First-principles data

Q: What does LDA on r²SCAN+rVV10 geometries give for the W/o-Hf0.5Zr0.5O2/W stack in short circuit ((001)-oriented Pca2_1 film, (110)-oriented metal) (t = 8 cation layers, ordered alloy, εxx = εyy = -1%, bcc W strained to film, monodomain, abrupt interfaces, P = 0 for cubic fluorite) (remark: the same calculation in r2SCAN+rVV10 missed its lab check; includes any change in the interface's bonding)?
A: The change in the electron barrier on polarization switching (pointing away from the electrode minus toward it) is -0.18 eV.